DFT results

With DFT-PBEsol, we obtain for a neutral gallium antisite on the aluminum site (site 1 of 4) in InGa₃Al₄N₈ in Pm, #6 (32-atom cell) an average outward relaxation of the first-neighbor shell around the defect of 0.042 Å and a maximum host-atom displacement of 0.048 Å.
With DFT-PBE, we obtain for the neutral manganese vacancy in tetragonal CuMnAs in P4/nmm, #129 (24-atom cell) an average outward relaxation of the first-neighbor shell around the defect of -0.025 Å and a maximum host-atom displacement of 0.204 Å.
Calculations on the neutral germanium vacancy in rhombohedral germanium selenide (32-atom cell) with DFT-PBEsol yield an average outward relaxation of the first-neighbor shell around the defect of 0.021 Å and a maximum host-atom displacement of 0.119 Å.
With DFT-PBEsol, we obtain for a neutral germanium antisite on the silicon site (site 5 of 12) in SnGe₃Si₁₂ in P1, #1 (32-atom cell) an average outward relaxation of the first-neighbor shell around the defect of 0.036 Å and a maximum host-atom displacement of 0.039 Å.
Calculations on the neutral hafnium vacancy in HfTa₂Si₆ in C222, #21 (36-atom cell) with DFT (r2SCAN) yield an average outward relaxation of the first-neighbor shell around the defect of -0.099 Å and a maximum host-atom displacement of 0.160 Å.
Calculations on the neutral phosphorus vacancy (site 3 of 3) in InGa₂P₃ in P2₁, #4 (24-atom cell) with DFT (r2SCAN) yield an average outward relaxation of the first-neighbor shell around the defect of -0.096 Å and a maximum host-atom displacement of 0.489 Å.
With DFT-PBE, we obtain for the neutral arsenic vacancy (site 5 of 5) in Ga₄AlAs₅ in Cm, #8 (30-atom cell) an average outward relaxation of the first-neighbor shell around the defect of -0.227 Å and a maximum host-atom displacement of 0.508 Å.
With PBE+D3(BJ), we obtain for the neutral sulfur vacancy (next to 3 W) in WCrS₂Se₂ in P3m1, #156 (24-atom cell) an average outward relaxation of the first-neighbor shell around the defect of -0.050 Å and a maximum host-atom displacement of 0.061 Å.
With PBE+D3(BJ), we obtain for the neutral tellurium vacancy (next to 3 Nb) in NbWS₂Te₂ in P3m1, #156 (24-atom cell) an average outward relaxation of the first-neighbor shell around the defect of 0.130 Å and a maximum host-atom displacement of 0.301 Å.
With DFT-PBE, we obtain for a neutral lead antisite on the niobium site in A15 Nb₃Pb in Pm3̄n, #223 (32-atom cell) an average outward relaxation of the first-neighbor shell around the defect of 0.075 Å and a maximum host-atom displacement of 0.134 Å.
With DFT (LDA), we obtain for a neutral aluminum antisite on the phosphorus site (site 1 of 2) in Al₂AsP in P3m1, #156 (32-atom cell) an average outward relaxation of the first-neighbor shell around the defect of 0.154 Å and a maximum host-atom displacement of 0.213 Å.
With DFT (r2SCAN), we obtain for a neutral vanadium antisite on the silicon site in A15 trivanadium silicide (32-atom cell) an average outward relaxation of the first-neighbor shell around the defect of 0.015 Å and a maximum host-atom displacement of 0.018 Å.
With DFT-PBE, we obtain for the neutral zinc vacancy in Zn₂SSe in C222, #21 (under +0.75% of biaxial strain in the (110) plane ({100} on the underlying cubic axes), 32-atom cell) an average outward relaxation of the first-neighbor shell around the defect of -0.059 Å and a maximum host-atom displacement of 0.144 Å.
With PBE+D3(BJ), we obtain for a neutral O vacancy (next to 3 Nb) in NbWO4 in P-6m2 (24-atom cell) an average outward relaxation of the first-neighbor shell around the defect of 0.002 Å and a maximum host-atom displacement of 0.054 Å.
With DFT (r2SCAN), we obtain for the neutral antimony vacancy in LaSbTe in P4/nmm, #129 (24-atom cell) an average outward relaxation of the first-neighbor shell around the defect of -0.003 Å and a maximum host-atom displacement of 0.053 Å.
With DFT-PBE, we obtain for a neutral Te-on-S antisite in Cs2Na2TeS in P4mm (24-atom cell) an average outward relaxation of the first-neighbor shell around the defect of 0.163 Å and a maximum host-atom displacement of 0.167 Å.